First-principles data

When Sn on In's site next to a vacancy of O in InGaZnO4 (P2/m) (with its cations ordered, on the In site with 6 O neighbours at a mean 2.19 Å and the O site with 3 In + 1 Zn neighbours at a mean 2.12 Å, net spin 1 μB at charge +2 and 0 μB at charge +1) is calculated with r2SCAN (remark: one charge is never the lowest (negative U); the pair isn't bound at some charges; this method missed its lab check), the ε(2+/+) − Ev is 1.00 eV and the Ec − ε(2+/+) is 0.79 eV.

When a tantalum interstitial in alpha-silicon nitride is calculated with r2SCAN with HSE06 band edges (remark: a lower state may be missing; spin-orbit coupling matters here, and is left out; less sure for a partly filled d or f shell; the host's gap may be too narrow), the ε(2+/+) − Ev is 2.79 eV, the Ec − ε(2+/+) is 3.35 eV, the ε(+/−) − Ev is 4.71 eV, the Ec − ε(+/−) is 1.42 eV, the ε(−/2−) − Ev is 5.15 eV and the Ec − ε(−/2−) is 0.98 eV.

When nitrogen on the oxygen site in sinoite (disilicon dinitride oxide) (most favourable atomic arrangement for each defect charge) is calculated with HSE06 (remark: not checked against measurements), the ε(+/0) − Ev is 0.28 eV, the d(ET − EV)/dp, +1/0 level is 4 meV/GPa and the pressure dependence of the (+1/0) level depth below EC, d(EC − ET)/dP is 54 meV/GPa.

We ran rev-vdW-DF2 on freestanding 1T-SnS2 monolayer with one Li adatom (remark: a shallow level, mostly set by the cell's size; depends on the cell's size; such values missed their lab check) and found that its ε(+/0) − Ev is 1.10 eV, its Ec − ε(+/0) is 0.39 eV and its CTL (+1/0) w.r.t. vacuum is -5.85 eV.

When an aluminum interstitial in cubic strontium titanate is calculated with HSE06 + a hydrogenic model with r2SCAN's band mass (remark: a lower state may be missing; the host's gap is unsure; this method missed its lab check), the ε(3+/2+) − Ev is 3.33 eV, the Ec − ε(3+/2+) is 0.00 eV, the ε(2+/+) − Ev is 3.33 eV, the Ec − ε(2+/+) is 0.00 eV, the ε(+/0) − Ev is 3.33 eV and the Ec − ε(+/0) is 0.00 eV.

We ran HSE06 on O interstitial in amorphous In-Zn-O (In:Zn = 1:3) (at a site where it rests at charge 0 as a peroxide ion, with O bonded to Zn at 1.98 Å, In at 2.13 Å, and O bonded to Zn at 1.95 Å, Zn at 2.16 Å, Zn at 2.19 Å) (remark: a learned potential made the glass; not checked against measurements, and a related check on crystals missed; one site in one model) and found that its ε(0/2−) − Ev is 1.32 eV.

We ran DD-RSH-CAM on a rhodium substitutional in Ge (germanium) (remark: an unsure finite-size correction; spin-orbit coupling matters here, and is left out; less sure for a partly filled d or f shell; this method missed its lab check) and found that its ε(0/−) − Ev is 0.32 eV and its Ec − ε(0/−) is 0.39 eV.

When Au on Hf's site in monoclinic HfO2 (P21/c) (net spin 1 μB at charge 0 and 0 μB at charge -1) is calculated with HSE06 (remark: one charge is never the lowest (negative U)), the ε(0/−) − Ev is 1.13 eV and the Ec − ε(0/−) is 4.59 eV.

When an adatom of O on free-standing monolayer WSe2 (2H) under 2% biaxial compression is calculated with dielectric-dependent range-separated hybrid r2SCAN (remark: the same atoms are lower as another defect; such values missed their lab check), the ε(0/−) − Ev is 2.57 eV, the Ec − ε(0/−) is 0.10 eV and the CTL (0/-1) w.r.t. vacuum is -3.13 eV.

We ran HSE06 on Br on O's site in ZrSiO4 (I41/amd) (remark: the host's gap may be too narrow; this method missed its lab check) and found that its ε(+/−) − Ev is 4.90 eV and its Ec − ε(+/−) is 1.55 eV.

We ran r2SCAN on a single interstitial Co atom in a-InGaZnO4 (average of the lowest-energy sites of the cells) (remark: not checked against measurements; a learned potential made the glass) and found that its ε(3+/2+) − Ev is 0.63 eV.

We ran PBEsol on r2SCAN geometries on a single interstitial Cu atom in a-GeSe2 (average of the lowest-energy sites of the cells) (remark: not checked against measurements; a learned potential made the glass; the guest binds to a flaw of the glass in some cells; a charge between them is left out, as it didn't stay on the guest) and found that its ε(+/−) − Ev is 0.46 eV.

We ran HSEsol on a zinc-for-gallium substitution in monoclinic gallium oxide (most favourable atomic arrangement for each defect charge) (remark: not checked against measurements) and found that its ε(+/0) − Ev is 0.67 eV, its d(ET − EV)/dp, +1/0 level is -16 meV/GPa and its pressure dependence of the (+1/0) level depth below EC, d(EC − ET)/dP is 61 meV/GPa.

When Sn on Mo's site in free-standing monolayer 2H-MoSe2 is calculated with HSE06 (remark: such values missed their lab check), the ε(−/2−) − Ev is 1.87 eV, the Ec − ε(−/2−) is 0.11 eV and the CTL (-1/-2) w.r.t. vacuum is -3.85 eV.

We ran G0W0@r2SCAN + r2SCAN+rVV10 relaxation energies on an yttrium-for-molybdenum substitution in molybdenite (molybdenum disulfide) (P63/mmc) (remark: less sure for a partly filled d or f shell; the carriers may be the host's own; not converged with the cell's size; not checked against measurements) and found that its ε(−/2−) − Ev is 0.87 eV.

We ran HSE06 on Sc on Si's site in alpha-quartz SiO2 (P3221) (remark: less sure for a partly filled d or f shell; the host's gap may be too narrow; not checked against measurements) and found that its ε(0/−) − Ev is 1.48 eV and its Ec − ε(0/−) is 6.35 eV.

When a nickel-for-beryllium substitution in bromellite (beryllium oxide) is calculated with HSE06 (remark: less sure for a partly filled d or f shell; the host's gap may be too narrow; this method missed its lab check), the ε(+/0) − Ev is 1.99 eV, the Ec − ε(+/0) is 7.57 eV, the ε(0/−) − Ev is 5.63 eV, the Ec − ε(0/−) is 3.93 eV, the ε(−/2−) − Ev is 8.23 eV and the Ec − ε(−/2−) is 1.34 eV.

When an arsenic-vacancy complex in Si (silicon) (total magnetic moment 0 μB for q = +1 and 1 μB for q = 0) is calculated with r2SCAN (remark: this method missed its lab check), the ε(+/0) − Ev is 0.06 eV and the Ec − ε(+/0) is 0.72 eV.

When F on N's site next to a vacancy of Ga in wurtzite GaN (P63mc) (net spin 1 μB at charge +2 and 2 μB at charge +1) is calculated with DD-r2SCAN (remark: the spin is unsure; may be a broken-symmetry spin state), the ε(2+/+) − Ev is 0.80 eV and the Ec − ε(2+/+) is 2.89 eV.

When an adatom of F on free-standing monolayer GeS (puckered) is calculated with dielectric-dependent range-separated hybrid r2SCAN (remark: such values missed their lab check), the ε(+/−) − Ev is 1.60 eV, the Ec − ε(+/−) is 1.86 eV and the CTL (+1/-1) w.r.t. vacuum is -4.55 eV.

We ran r2SCAN on an oxygen interstitial paired with an aluminum-for-lanthanum substitution in hexagonal lanthanum oxide (P-3m1) (most favourable atomic arrangement for each defect charge) (remark: the pair may not be bound; not checked against measurements) and found that its ε(+/0) − Ev is 0.41 eV, its d(ET − EV)/dp, +1/0 level is -29 meV/GPa and its pressure dependence of the (+1/0) level depth below EC, d(EC − ET)/dP is 30 meV/GPa.

We ran DD-PBE0 on r2SCAN geometries on copper interstitial in hydrogenated SiCN glass, 39 at.% hydrogen (average of the lowest-energy sites of the cells) (remark: not checked against measurements; the glass is a bond-switching model) and found that its ε(+/−) − Ev is 3.09 eV.

When Cu on Ga's site next to a vacancy of As in zinc-blende GaAs (F-43m) (in its lowest form at each charge) is calculated with r2SCAN, the ε(+/−) − Ev is 0.26 eV, the d(ET − EV)/dp, +1/-1 level is -89 meV/GPa and the pressure dependence of the (+1/-1) level depth below EC, d(EC − ET)/dP is 199 meV/GPa.

We ran dielectric-dependent range-separated hybrid r2SCAN on freestanding 1T-PtSe2 monolayer with one Hf adatom (remark: depends on the cell's size; the same atoms are lower as another defect; such values missed their lab check) and found that its ε(0/−) − Ev is 2.07 eV, its Ec − ε(0/−) is 0.41 eV and its CTL (0/-1) w.r.t. vacuum is -4.38 eV.

When a gold interstitial in 4H-silicon carbide (M_tot = 0 μ_B at q = +1, M_tot = 1 μ_B at q = 0, metastable state at q = +1) is calculated with DD-r2SCAN (remark: one charge is never the lowest (negative U)), the ε(+/0) − Ev is 2.05 eV and the Ec − ε(+/0) is 1.45 eV.

We ran r2SCAN on interstitial Ru in α-Al2O3 (R-3c) (net spin 1 μB at charge -1 and 0 μB at charge -2) (remark: one charge is never the lowest (negative U); this method missed its lab check) and found that its ε(−/2−) − Ev is 5.63 eV and its Ec − ε(−/2−) is 1.52 eV.

When a hydrogen interstitial paired with a silicon-for-indium substitution in CuAu-type GaInAs2 (chemically ordered alloy, most stable configuration at every charge state) is calculated with DD-r2SCAN (remark: the pair may not be bound; not checked against measurements), the ε(2+/0) − Ev is 0.29 eV, the d(ET − EV)/dp, +2/0 level is -47 meV/GPa and the pressure dependence of the (+2/0) level depth below EC, d(EC − ET)/dP is 146 meV/GPa.

We ran HSE06 on Mn on Ta's site in B-Ta2O5 (C2/c) (remark: less sure for a partly filled d or f shell; the carriers may be the host's own; a charge may not be stable; the host's gap is unsure; this method missed its lab check) and found that its ε(2+/+) − Ev is 0.48 eV and its Ec − ε(2+/+) is 4.28 eV.

We ran r2SCAN+rVV10 on a vacancy of N beside a vacancy of N in free-standing monolayer h-BN (remark: such values missed their lab check) and found that its ε(2+/+) − Ev is -1.61 eV, its CTL (+2/+1) w.r.t. vacuum is -7.65 eV, its ε(+/0) − Ev is 0.36 eV, its CTL (+1/0) w.r.t. vacuum is -5.69 eV, its ε(0/−) − Ev is 3.84 eV and its CTL (0/-1) w.r.t. vacuum is -2.21 eV.

When an antimony-for-copper substitution in cuprite (cuprous oxide) is calculated with HSE06 (remark: spin-orbit coupling matters here, and is left out), the ε(+/0) − Ev is 0.62 eV, the Ec − ε(+/0) is 1.41 eV, the ε(0/−) − Ev is 1.75 eV and the Ec − ε(0/−) is 0.28 eV.

We ran r2SCAN+rVV10 on Nb_W defect in a free-standing 2H-WS2 monolayer (remark: depends on the cell's size; such values missed their lab check) and found that its ε(+/0) − Ev is -0.28 eV, its Ec − ε(+/0) is 2.25 eV and its CTL (+1/0) w.r.t. vacuum is -6.23 eV.

We ran HSE06 on interstitial C in rhombohedral Bi2Te3 (R-3m) (remark: a lower state may be missing; spin-orbit coupling matters here, and is left out; this method missed its lab check) and found that its ε(2+/2−) − Ev is 0.34 eV and its Ec − ε(2+/2−) is 0.49 eV.